We ran rVV10 on 1T-TiSe2 (P-3m1) and found that its DOS near E_F (about ±0.4 eV) is 0.409 states/eV per atom.
When a neutral Sn interstitial in TiSnTaS6 (Cm) (27-atom cell) is calculated with rVV10, the DOS near E_F (about ±0.4 eV) is 0.360 states/eV per atom.
When the point defect Ge_Sb in La3Sb (Pm-3m) (on 1 of 8 sublattice sites) is calculated with r²SCAN+SOC, the DOS near E_F (about ±0.4 eV) is 1.125 states/eV per atom.
We ran r2SCAN on the point defect Te_Bi in Cu2BiO4 (C2/c) (on 1 of 4 sublattice sites) and found that its DOS near E_F (about ±0.4 eV) is 0.241 states/eV per atom, its spin polarization ratio near the Fermi energy is 42.39 %, its total magnetization of the cell is 4.778 Bohr magnetons and its largest local magnetic moment (spin contribution) is 0.577 Bohr magnetons.
We ran WC on Sr substituting for La in LaPdGa5 (P4/mmm) (1 in 4) and found that its DOS near E_F (about ±0.4 eV) is 0.407 states/eV per atom.
We ran r2SCAN on the neutral point defect Hf_i in Hf3CrAl3Ge2 (P31m) (27-atom supercell) and found that its DOS near E_F (about ±0.4 eV) is 0.533 states/eV per atom.
We ran r²SCAN+rVV10 on Os substituting for Fe in ScCoFeSi2 (I-4m2) (1 in 5) and found that its DOS near E_F (about ±0.4 eV) is 0.509 states/eV per atom.
We ran HSE12 on the neutral point defect Va_Ba (9-fold site) in Ba4Sc3O10 (I4/mmm) (34-atom supercell) and found that its DOS near E_F (about ±0.4 eV) is 0.610 states/eV per atom.
When In3Al3N4As2 (Cm) is calculated with LDA, the DOS near E_F (about ±0.4 eV) is 0.096 states/eV per atom.
When the point defect Ni_Pt in PtPdCuSn (I-4m2) (on 1 of 8 sublattice sites) is calculated with PBEsol, the DOS near E_F (about ±0.4 eV) is 0.381 states/eV per atom.
When the point defect S_Te in V3Te2 (I4/mmm) (on 1 of 10 sublattice sites) is calculated with HSEsol, the DOS near E_F (about ±0.4 eV) is 0.540 states/eV per atom.
When As substituting for Si in V2WSi2 (P4/mbm) (1 in 12) is calculated with HSE06, the DOS near E_F (about ±0.4 eV) is 0.478 states/eV per atom.
When TaHf2S4Se2 (Cm) is calculated with r²SCAN+D3(BJ), the DOS near E_F (about ±0.4 eV) is 0.440 states/eV per atom.
When the point defect Ga_Al (next to 12 Sc) in Sc5Al3 (C2/m) (on 1 of 12 sublattice sites) is calculated with HSE06, the DOS near E_F (about ±0.4 eV) is 0.646 states/eV per atom.
When a vanadium dopant on a Co site in Co2B (I4/mcm) (25% V substitution) is calculated with WC, the DOS near E_F (about ±0.4 eV) is 0.970 states/eV per atom, the spin polarization ratio near the Fermi energy is -14.48 %, the total magnetization of the cell is 2.439 Bohr magnetons and the largest local magnetic moment (spin contribution) is 0.885 Bohr magnetons.
We ran BEEF-vdW on Ba2Cu4SnSb3 (P-4m2) and found that its DOS near E_F (about ±0.4 eV) is 0.342 states/eV per atom.